Computed values

Compound & Symmetry & Case & Functional & Mean atomic volume [Å³ per atom] \\
\hline
La$_2$RuAlO$_6$ & P4/mmm & pressurized to 2.5 GPa & PET-OMat-S (machine-learned potential) & 11.7 \\
SnPtS$_2$Te$_2$ & P2/m & +0.75% (001) biaxial strain & PET-OMAD-S (machine-learned potential) & 23.8 \\